Computed values

crystal  symmetry  experiment  method  E_f [eV/atom]
Ti3RuRh2  P4/mmm  -  r²SCAN  -0.80
monoclinic YMg3Co  P21/m  -  r²SCAN  0.02
tetragonal OsO4  I-42m  OsO4 (C2/c): formation enthalpy = -93.6 kcal/mol (298 K)  r2SCAN+rVV10  -1.02
Sr2Mg6Al  C2/m  -  r²SCAN  -0.05